First-principles data

Compound & System & Functional & Remark & Result \\
\hline
Si(100)-(2×1), with one H on each dimer atom & band of the Si-H stretch of SiH bonded to three Si (one mode per cell) at the reacting site before the step Si-H* + BCl3 → Si-BCl2* + HCl, 1.2 nm² cell & r2SCAN+rVV10 & - & mean length of the stretching bonds 1.493 Å; Cartesian force constant between the bond's two atoms (along the bond) 16.1 eV/Å² \\
Ta(HF)(NH) on N-terminated ε-TaN(101̄1) & - & r2SCAN+rVV10//rev-vdW-DF2 & the same calculation in rev-vdW-DF2 missed its lab check; some starts fell apart, so it may be short-lived & formation energy (against Ta(s), HF(g), NH3(g) and H2(g)) -1.27 eV \\
the reaction Ti(CH3NCH2)(N(CH3)2)2(Cp)* → Ti(N(CH3)2)2(Cp)* + CH3NCH2* on Al-terminated Al3Ti(110) & - & rev-vdW-DF2 & - & Ti-N distance in the transition state (breaking bond) 2.87 Å; magnitude of the transition state's imaginary frequency (rigid slab) 39 cm-1; net Bader charge on the adsorbate in the transition state -2.00 e; zero-point correction to the forward barrier -0.02 eV \\
gas-phase ligand-exchange reaction NbF₅ + BCl₃ → NbClF₄ + BCl₂F & - & PBE0-D3(BJ)//ωB97X-D3(BJ) & not checked against measurements & activation enthalpy at 298 K (from separated reactants, singlet path) 1.7 kJ/mol \\